HSEsol gives the (001) surface plane of Al1 Au2 (Pnma) (slab thickness = 17.7 Å) a vacuum work function of 5.02 eV.
PBEsol gives the (100) surface of Sc2Pt5Zn (Pbam) (13.9 Å film) a vacuum work function of 4.08 eV.
PBEsol gives the (001) surface plane of Ca1 Ga2 Sn1 (Pnma) (slab thickness = 11.3 Å) a vacuum work function of 4.17 eV.
r2SCAN gives a (100) surface slab of Bi1 In2 Sr1 (slab thickness of about 10 Å, surface indexed in the ordered cell) a vacuum work function of 3.44 eV.
PBEsol predicts that the (010) surface plane of Al2 In4 Sr3 (C2/m) (slab thickness = 9.7 Å) has a vacuum work function of 3.71 eV.
BEEF-vdW predicts that the (11-20) surface plane of Al3 Cu3 Ir2 (P3m1) (slab thickness = 10.4 Å) has a vacuum work function of 4.86 eV.
PBEsol gives the (100) surface of TaPd2 (Immm) (7.1 Å film) a vacuum work function of 4.54 eV.
PBEsol predicts that the (110) surface of WMnFeAl (F-43m) (6.2 Å film) has a vacuum work function of 4.89 eV.
rMS-RPBEl gives the (110) surface plane of Au1 Cu1 In1 Y1 (F-43m) (slab thickness = 7.1 Å) a vacuum work function of 3.62 eV.
HSE06 predicts that the (100) surface plane of Al1 Ca1 Ga1 Zn2 (I-4m2) (slab thickness = 6.1 Å) has a vacuum work function of 3.72 eV.
LDA gives the (10-10) surface plane of C1 O2 Zr6 (P-31m) (slab thickness = 9.7 Å) a vacuum work function of 3.31 eV.
BEEF-vdW gives the (001) surface plane of Co6 Cu1 Ti5 (Immm) (slab thickness = 18.1 Å) a vacuum work function of 4.54 eV.
LDA gives the (11-20) surface plane of Ge1 N1 Sc2 (P63/mmc) (slab thickness = 8.0 Å) a vacuum work function of 2.64 eV.
HSE06 predicts that the (100) surface plane of Ca1 Fe1 Ge2 Ir1 (I-4m2) (slab thickness = 4.1 Å) (remark: doubtful) has a vacuum work function of 3.82 eV.
r2SCAN+SOC predicts that the (10-11) surface plane of Pt4 Rh1 (R-3m) (slab thickness = 9.5 Å) has a vacuum work function of 5.49 eV.
r2SCAN+SOC gives the (100) surface plane of Mo1 Nb8 (I4/mmm) (slab thickness = 9.8 Å) a vacuum work function of 3.62 eV.
PBEsol+SOC gives the (001) surface plane of C2 U1 W1 (Pnma) (slab thickness = 11.0 Å) a vacuum work function of 4.85 eV.
r2SCAN gives the (010) surface of Pd5Ag (Cmmm) (17.6 Å film) a vacuum work function of 5.10 eV.
r2SCAN gives the (100) surface plane of Al1 In2 Sc5 (I4/mmm) (slab thickness = 8.9 Å) a vacuum work function of 3.52 eV.
HSE06 predicts that the (110) surface plane of Ge2 Zn2 Zr1 (Cmcm) (slab thickness = 11.2 Å) has a vacuum work function of 4.60 eV.
HSE06 gives the (100) surface plane of Ge1 La1 Ru1 (P4/nmm) (slab thickness = 12.9 Å) a vacuum work function of 3.14 eV.
HSE06 gives the (010) surface of HfCoSi (Pnma) (5.7 Å film) a vacuum work function of 4.38 eV.
BEEF-vdW gives the (010) surface plane of Al2 C1 Fe2 La2 (C2/m) (slab thickness = 8.4 Å) a vacuum work function of 3.78 eV.
BEEF-vdW gives the (110) surface plane of Mo2 Si6 Ta1 (C2/m) (slab thickness = 8.5 Å) a vacuum work function of 4.90 eV.
r2SCAN predicts that a (010) film of NiYb (about 10 Å thick, with Cu for the outermost Ni) has a vacuum work function of 3.17 eV.
BEEF-vdW predicts that a (100) surface slab of As2 Au4 Ba1 (approximately 12 Å thick, indexed in the ordered unit cell, with Ag on the outermost Au sites) has a vacuum work function of 3.56 eV.
r2SCAN+rVV10 gives the (010) surface plane of C2 Ce1 Co1 (Cc) (slab thickness = 13.0 Å) a vacuum work function of 3.08 eV.
r2SCAN+rVV10 predicts that the (101) surface plane of Al2 Ru5 Ta2 Ti1 (P4/mmm) (slab thickness = 12.1 Å) has a vacuum work function of 4.06 eV.
HSE06 gives the (100) surface plane of B2 C1 Ir2 La1 (I4/mmm) (slab thickness = 3.8 Å) a vacuum work function of 4.05 eV.
HSE06 gives the (100) surface of NpCu2Ge2 (I4/mmm) (4.0 Å film) (remark: doubtful) a vacuum work function of 4.31 eV.
PBEsol predicts that the (001) surface plane of Ni1 Si1 Zr1 (I4/mmm) (slab thickness = 12.9 Å) has a vacuum work function of 3.02 eV.
OFR2 predicts that the (001) surface plane of Ag1 W1 (Cmme) (slab thickness = 9.3 Å) has a vacuum work function of 4.56 eV.